Simulation summary

* (Al, Ta) co-doped rutile TiO2 with 2 Al and 2 Ta on Ti sites in 8 formula units, lowest arrangement found, stress-free, space group Imma: r2SCAN+rVV10 (remark: not checked against measurements) average Ti bond length 1.949 Å, shortest Ti–ligand distance 1.897 Å, effective coordination number (ECN) of titanium 5.8, Δr_max(Ti) from the ideal site 0.11 Å, average Al bond length 1.921 Å, shortest Al–ligand distance 1.901 Å
* amorphous InGaZnO4, O atom (bonded to 2 In, 1 Ga and 1 Zn; 3.02 Å from the defect) at an O vacancy holding one H (charge -1; as H on metal; the missing O was bonded to 1 Ga and 3 Zn; nearest metals Zn at 1.8 Å, Zn at 1.9 Å, Zn at 2.0 Å, Ga at 3.0 Å and In at 3.3 Å): r2SCAN meta-GGA (remark: such values missed their lab check; a learned potential made the glass; it may ionize in a larger cell; metals trap two of the electrons, and in HSE06 such forms are almost never as stable as charge +1) ¹⁷O quadrupole coupling constant (C_Q) -1.68 MHz, asymmetry ηQ of the quadrupole coupling tensor 0.35
* alpha-Al2O3 (space group R-3c), Ru on Al's site, net spin 1 μB at charge -4 and 0 μB at charge -5: r2SCAN + one-dimensional multiphonon theory with HSE06 coupling (remark: one charge is never the lowest (negative U); an unsure charge correction; the repulsion is overstated; such values missed their lab check badly, and real capture can be far faster) electron-capture cross section of the -4 charge state at 300 K, direct multiphonon process 1.5e-23 cm²
* wurtzite ZnO (space group P6_3mc, hexagonal), V_O-H_i, net spin 0 μB at charge +3 and 1 μB at charge +2, in a metastable form at charge +3: HSE06 hybrid DFT (remark: one charge is never the lowest (negative U); the pair isn't bound at some charges; one vibration describes it poorly; such barriers missed their lab check, and real ones can be far lower) classical hole-capture energy barrier from the crossing of the configuration-coordinate curves, initial charge +2 0.00 eV
* amorphous oxide with a metal composition of In:Ga:Zn = 1:1:2, Ga atom (with a share of the trapped electrons; neighbours O at 1.83, 1.92 and 1.92 Å; nearest metal Zn at 2.57 Å; 4.31 Å from the defect) at interstitial H (charge -1; as a hydroxyl; nearest metals Zn at 2.4 Å, Zn at 2.5 Å, In at 2.7 Å, Zn at 2.8 Å and Zn at 3.3 Å): r2SCAN meta-GGA (remark: such values missed their lab check; a learned potential made the glass; metals trap two of the electrons, and in HSE06 such forms are almost never as stable as charge +1; includes a lasting rearrangement of the glass) ⁷¹Ga quadrupole coupling C_Q (eQV_zz/h) 23.3 MHz, asymmetry ηQ of the quadrupole coupling tensor 0.62
* hexagonal Lu2Ni12As7 (space group P-6, hexagonal), r2SCAN structure: PBEsol + Boltzmann transport with a constant relaxation time (remark: the same calculation in r2SCAN missed its lab check on Hall coefficients for a constant mean free path; so anisotropic that a polycrystal's value can lie far from the mean) ordinary RH at 295 K (H ∥ a, low-field limit, negative if electron-like) 4.05 ×10⁻¹⁰ m³/C, low-field ordinary Hall coefficient RH at 295 K for B ∥ c 13.6 ×10⁻¹⁰ m³/C, orientationally averaged weak-field ordinary Hall coefficient at 295 K 7.24 ×10⁻¹⁰ m³/C
* zinc-blende InP (space group F-43m, cubic), Co_In, charge -1, 3 unpaired electrons: DFT (PBEsol) shortest Co–P distance around Co (×4) 2.26 Å, stretching force constant between cobalt and each of its 4 nearest phosphorus atoms 5.1 eV/Å²
* gaseous Ge2, name: digermanium: ωB97X-D3(BJ) energy of zero-point vibrations 0.021 eV, harmonic wave number ν̃_harm 334 cm^-1